Formula, Space group, Case, Theory, Remark, Result
gaseous (CH3)3COCO, -, -, ωB97M-V//ωB97X-D3(BJ), not checked against measurements, adiabatic ionization energy (the cation is in loosely held pieces) 5.61 eV
clean Pt(111), -, "C atom (in C9H9O3Ru; bonded to 3 C and Ru; one of 2 alike) of the adsorbed product of the step Ru(dmbd)(CO)3 → C9H9O3Ru* + H* (Ru(dmbd)(CO)3 dissociates at a C-H bond of one of the diene's methyls; dmbd = 2,3-dimethylbutadiene), adsorbed at an areal density of 0.94/nm²", PBEsol ΔSCF on r2SCAN+rVV10 geometries, not checked against measurements; the program warned about the relaxation's electronic state; the product may have lower forms, "core-level C 1s binding-energy shift (relative to C bonded to 3 C and Ru in gaseous Ru(dmbd)(CO)3, after adding the adsorbate-free surface's work function) -0.85 eV"
the gas-phase ion-pair formation e⁻ + Sn(OH)(OiPr) → Sn(OH)⁻ + OiPr⁺ (rearranged) + e⁻, -, -, CCSD(T)//ωB97X-D3(BJ), not checked against measurements, thermochemical threshold energy at 0 K 8.51 eV
hydroxylated (0001) surface of α-Al2O3 with a bridging OH coverage of 15.3 per nm², -, "ordered monolayer of the silanetriol C12H12O3Si (O-H* + R-Si(OH)3 → O-Si(OH)2R* + H2O, R = biphenyl-4-yl), areal density 3.41 nm⁻², 2-molecule supercell", BEEF-vdW on rev-vdW-DF2 geometries, this kind of calculation missed its lab check; such changes were mostly too negative; the silanes aren't cross-linked, "change in work function on coating (the step in the vacuum level, with no band bending) 0.57 eV"
"cubic SiC (3C, F-43m) with 3.12% of the silicon atoms replaced by aluminum (1.5×10²¹ cm⁻³)", -, "without spin-orbit coupling, periodic arrangement of neutral dopant atoms, undoped bulk r2SCAN cell dimensions", HSE06 on r2SCAN geometries, not checked against measurements, Fermi level below the valence band edge 0.149 eV; Fermi level below the conduction band edge 2.316 eV
monoclinic zirconium(IV) oxide, P2_1/c, "substitutional Al impurity at the Zr site (AlZr), q = -1, n_def = 1 × 10²⁰ cm⁻³, no scattering by free carriers", r2SCAN + T-matrix and Boltzmann transport, this method missed its lab check on dopants that give free carriers; the defect's scattering is probably a little low; the host's anharmonic force constants fit less well than usual, mean phonon-defect scattering rate from the force-constant change alone (1.5 THz) 2.1 ns⁻¹; mean phonon-defect scattering rate from the force-constant change alone (2 THz) 8.0 ns⁻¹; mean phonon-defect scattering rate from the force-constant change alone (3 THz) 110 ns⁻¹; mean phonon-defect scattering rate from the force-constant change alone (4 THz) 120 ns⁻¹; mean phonon-defect scattering rate from the force-constant change alone (6 THz) 100 ns⁻¹; mean phonon-defect scattering rate from the force-constant change alone (8 THz) 140 ns⁻¹
gaseous RuClBr, -, name: bromochlororuthenium, r2SCAN-D4//ωB97X-D3(BJ), not checked against measurements, vertical ionization energy 9.47 eV; adiabatic ionization energy 9.22 eV; vertical electron affinity 2.47 eV; adiabatic electron affinity 2.52 eV; anion vertical detachment energy 2.59 eV
wurtzite Ga0.75Sc0.25N with Gd on 4.17% of the cation sites, -, "stress-free, one quasi-random Ga34Sc12Gd2N48 cell", r2SCAN meta-GGA, not checked against measurements, lattice constant a 3.303 Å; lattice constant c 5.223 Å
self-supporting (100)-cut sheet of tetragonal anatase (I41/amd) TiO2 made up of 8 layers of cations, -, "2×1 slab model with a 72 Å² cross section, 2 H2O added to each of its two faces", one-shot HSE06 on r2SCAN+rVV10 orbitals and geometries, this method missed its lab check; sensitive to the arrangement of H; the k-mesh can miss a band edge, "ionisation energy (from the bulk band edge, mean of both faces) 7.75 eV"
"AlN (wurtzite), B content 8.33% of cation sites", -, "(0001)-oriented film at +3% epitaxial strain, biaxial, one Al44B4N48 special quasirandom structure, uniform switching through the hexagonal layered (h-BN-type) phase", HSE06 on r2SCAN+rVV10 geometries, not checked against measurements, switching barrier 232.4 meV per formula unit
amorphous In-Ga oxide (In:Ga = 3:1), -, "Ga atom (neighbours O at 1.86, 1.92, 1.94, 1.98 and 2.04 Å; nearest metal In at 3.07 Å; 2.44 Å from the defect) at interstitial H (charge +1; as a hydroxyl; nearest metals Ga at 2.4 Å, In at 2.5 Å, Ga at 2.5 Å, In at 2.5 Å and In at 2.6 Å)", LAK on r2SCAN geometries, such values missed their lab check; a learned potential made the glass; the structure isn't a minimum in HSE06, quadrupole coupling C_Q of ⁷¹Ga 20.1 MHz; field-gradient asymmetry η 0.84
"single Pd_ad on bare, dimerized Si(100) (buckled, p(2×2))", -, -, r2SCAN+rVV10, -, distance to the nearest Si atom (at the easiest hop's saddle) 2.36 Å; height above the clean surface's outermost atom (at the easiest hop's saddle) -0.41 Å; Bader charge (at the easiest hop's saddle) -0.40 e; magnitude of its Hirshfeld spin moment (at the easiest hop's saddle) 0.00 μB